Calculated properties

| formula | system | functional | remark | result |
|---|---|---|---|---|
| amorphous Ga2O3 | O atom (neighbours Ga at 1.87 Å (which has 4 O), Ga at 1.91 Å (3 O), Ga at 1.95 Å (5 O); 3.55 Å from the defect) at an O vacancy (charge 0; the missing O was bonded to 4 Ga; nearest metals Ga at 2.0 Å, Ga at 2.1 Å, Ga at 2.3 Å, Ga at 2.3 Å and Ga at 3.1 Å), 1 eV smearing, energy calibration from the experimental ZnO peak position | r2SCAN with a full core hole | such values missed their lab check; a learned potential made the glass | O K-edge absorption threshold (taken at a cross-section of 0.25 Mb) 531.99 eV; spectral centroid E_c of the oxygen K-edge absorption in the range 528 to 548 eV 538.79 eV; X-ray absorption peak energy E_p (O K edge, 1st of 2 peaks) 535.5 eV; O K-edge absorption peak energy (2nd of 2 peaks) 539.7 eV |
| a-In–Ga–Zn–O with cation ratio In:Ga:Zn = 3:2:1 | O atom (neighbours In at 2.09 Å (which has 6 O), In at 2.12 Å (6 O), In at 2.32 Å (6 O), In at 2.33 Å (5 O)), undefected host, quenched structure no. 8, broadening width 1 eV, energies corrected to reproduce the experimental peak in ZnO | LAK with a full core hole on r2SCAN geometries | such values missed their lab check; a learned potential made the glass | O K-edge absorption threshold (taken at a cross-section of 0.25 Mb) 531.39 eV; spectral centroid E_c of the oxygen K-edge absorption in the range 528 to 548 eV 538.12 eV; X-ray absorption peak energy E_p (O K edge, 1st of 3 peaks) 533.3 eV; O K-edge absorption peak energy (2nd of 3 peaks) 538.7 eV; photon energy at the 3rd of 3 O K-edge absorption maxima 543.9 eV |
| amorphous In-Ga-Zn oxide (In:Ga:Zn = 2:1:2) | O atom (neighbours Ga at 1.83 Å (which has 4 O), Ga at 1.93 Å (5 O), In at 2.30 Å (5 O), In at 2.58 Å (7 O)), defect-free, quenched sample 5, 1 eV broadening, energy scale calibrated to ZnO's measured peak | LAK with a full core hole on r2SCAN geometries | such values missed their lab check; a learned potential made the glass | O K-edge absorption threshold (taken at a cross-section of 0.25 Mb) 532.30 eV; spectral centroid E_c of the oxygen K-edge absorption in the range 528 to 548 eV 538.66 eV; X-ray absorption peak energy E_p (O K edge, 1st of 3 peaks) 534.2 eV; O K-edge absorption peak energy (2nd of 3 peaks) 538.1 eV; photon energy at the 3rd of 3 O K-edge absorption maxima 542.0 eV |
| a-In–Ga–Zn–O with cation ratio In:Ga:Zn = 4:1:1 | mean spectrum of 8 random O atoms, undefected host, quenched structure no. 6, broadening width 1 eV, energies corrected to reproduce the experimental peak in ZnO | LAK with a full core hole on r2SCAN geometries | such values missed their lab check; a learned potential made the glass | O K-edge absorption threshold (taken at a cross-section of 0.25 Mb) 531.80 eV; spectral centroid E_c of the oxygen K-edge absorption in the range 528 to 548 eV 538.27 eV; O K-edge XAS peak position (only peak) 534.1 eV |
| a-In–Ga–Zn–O with cation ratio In:Ga:Zn = 2:3:1 | O atom (neighbours Ga at 2.04 Å (which has 5 O), In at 2.13 Å (5 O), Ga at 2.17 Å (5 O), In at 2.18 Å (5 O)), defect-free, quenched sample 6, rearranged to a lower-energy structure, broadened by 1 eV, energy axis aligned to the experimental ZnO peak | LAK with a full core hole on r2SCAN geometries | such values missed their lab check; a learned potential made the glass | O K-edge absorption threshold (taken at a cross-section of 0.25 Mb) 531.88 eV; spectral centroid E_c of the oxygen K-edge absorption in the range 528 to 548 eV 538.63 eV; X-ray absorption peak energy E_p (O K edge, 1st of 2 peaks) 533.3 eV; O K-edge absorption peak energy (2nd of 2 peaks) 538.7 eV |
| a-In–Ga–Zn–O with cation ratio In:Ga:Zn = 2:1:3 | O atom (neighbours Zn at 1.95 Å (which has 4 O), Zn at 1.99 Å (4 O), Zn at 2.08 Å (4 O), In at 2.27 Å (6 O)), undefected host, quenched structure no. 1, broadening width 1 eV, energies corrected to reproduce the experimental peak in ZnO | r2SCAN with a full core hole | such values missed their lab check; a learned potential made the glass | O K-edge absorption threshold (taken at a cross-section of 0.25 Mb) 531.66 eV; spectral centroid E_c of the oxygen K-edge absorption in the range 528 to 548 eV 538.40 eV; X-ray absorption peak energy E_p (O K edge, 1st of 3 peaks) 533.2 eV; O K-edge absorption peak energy (2nd of 3 peaks) 535.1 eV; photon energy at the 3rd of 3 O K-edge absorption maxima 539.9 eV |
| amorphous ternary oxide containing indium and zinc in a mole ratio of 2 to 1 | O atom (neighbours In at 2.10 Å (which has 5 O), In at 2.15 Å (3 O), In at 2.20 Å (6 O); 3.15 Å from the defect) at an O vacancy (charge 0; the missing O was bonded to 3 In; nearest metals In at 1.6 Å, In at 2.0 Å, In at 2.4 Å, Zn at 3.1 Å and In at 3.5 Å), 1 eV smearing, energy calibration from the experimental ZnO peak position | r2SCAN with half a core hole | such values missed their lab check; a learned potential made the glass | O K-edge absorption threshold (taken at a cross-section of 0.25 Mb) 530.63 eV; spectral centroid E_c of the oxygen K-edge absorption in the range 528 to 548 eV 537.90 eV; X-ray absorption peak energy E_p (O K edge, 1st of 2 peaks) 532.5 eV; O K-edge absorption peak energy (2nd of 2 peaks) 537.8 eV |
| amorphous ternary oxide containing indium and gallium in a mole ratio of 1 to 1 | O atom (neighbours Ga at 1.82 Å (which has 4 O), Ga at 1.86 Å (5 O), In at 2.09 Å (5 O)), undefected host, quenched structure no. 6, broadening width 1 eV, energies corrected to reproduce the experimental peak in ZnO | r2SCAN with a full core hole | such values missed their lab check; a learned potential made the glass | O K-edge absorption threshold (taken at a cross-section of 0.25 Mb) 532.89 eV; spectral centroid E_c of the oxygen K-edge absorption in the range 528 to 548 eV 538.55 eV; X-ray absorption peak energy E_p (O K edge, 1st of 2 peaks) 537.0 eV; O K-edge absorption peak energy (2nd of 2 peaks) 544.6 eV |
| a-In–Ga–Zn–O with cation ratio In:Ga:Zn = 3:1:2 | O atom (neighbours Ga at 1.90 Å (which has 5 O), Zn at 1.99 Å (4 O), Zn at 2.08 Å (5 O), In at 2.48 Å (6 O)), undefected host, quenched structure no. 5, broadening width 1 eV, energies corrected to reproduce the experimental peak in ZnO | r2SCAN with a full core hole | such values missed their lab check; a learned potential made the glass | O K-edge absorption threshold (taken at a cross-section of 0.25 Mb) 532.20 eV; spectral centroid E_c of the oxygen K-edge absorption in the range 528 to 548 eV 538.61 eV; X-ray absorption peak energy E_p (O K edge, 1st of 2 peaks) 534.3 eV; O K-edge absorption peak energy (2nd of 2 peaks) 536.8 eV |
| amorphous ternary oxide containing indium and gallium in a mole ratio of 1 to 2 | O atom (neighbours Ga at 1.81 Å (which has 4 O), Ga at 1.95 Å (5 O), In at 2.22 Å (6 O); 2.66 Å from the defect) at an O vacancy (charge 0; the missing O was bonded to 1 In and 3 Ga; nearest metals Ga at 1.6 Å, Ga at 1.7 Å, Ga at 2.3 Å, In at 2.7 Å and Ga at 3.2 Å), 1 eV smearing, energy calibration from the experimental ZnO peak position | r2SCAN with a full core hole | such values missed their lab check; a learned potential made the glass | O K-edge absorption threshold (taken at a cross-section of 0.25 Mb) 531.89 eV; spectral centroid E_c of the oxygen K-edge absorption in the range 528 to 548 eV 538.66 eV; X-ray absorption peak energy E_p (O K edge, 1st of 5 peaks) 533.0 eV; O K-edge absorption peak energy (2nd of 5 peaks) 534.5 eV; photon energy at the 3rd of 5 O K-edge absorption maxima 536.2 eV; energy position of peak 4 of 5 in the O K-edge X-ray absorption near-edge structure 539.0 eV |
| amorphous Ga-Zn oxide (Ga:Zn = 1:1) | O atom (neighbours Zn at 1.96 Å (which has 4 O), Zn at 1.98 Å (4 O), Zn at 2.02 Å (4 O), Zn at 2.09 Å (5 O)), defect-free, quenched sample 2, 1 eV broadening, energy scale calibrated to ZnO's measured peak | r2SCAN with a full core hole | such values missed their lab check; a learned potential made the glass | O K-edge absorption threshold (taken at a cross-section of 0.25 Mb) 532.18 eV; spectral centroid E_c of the oxygen K-edge absorption in the range 528 to 548 eV 538.36 eV; X-ray absorption peak energy E_p (O K edge, 1st of 2 peaks) 534.0 eV; O K-edge absorption peak energy (2nd of 2 peaks) 537.8 eV |
| a-In–Ga–Zn–O with cation ratio In:Ga:Zn = 4:2:3 | O atom (neighbours Ga at 1.88 Å (which has 4 O), Zn at 1.97 Å (4 O), Zn at 2.08 Å (4 O), In at 2.18 Å (6 O)), undefected host, quenched structure no. 5, broadening width 1 eV, energies corrected to reproduce the experimental peak in ZnO | LAK with a full core hole on r2SCAN geometries | such values missed their lab check; a learned potential made the glass | O K-edge absorption threshold (taken at a cross-section of 0.25 Mb) 532.48 eV; spectral centroid E_c of the oxygen K-edge absorption in the range 528 to 548 eV 538.51 eV; X-ray absorption peak energy E_p (O K edge, 1st of 3 peaks) 534.5 eV; O K-edge absorption peak energy (2nd of 3 peaks) 537.5 eV; photon energy at the 3rd of 3 O K-edge absorption maxima 543.4 eV |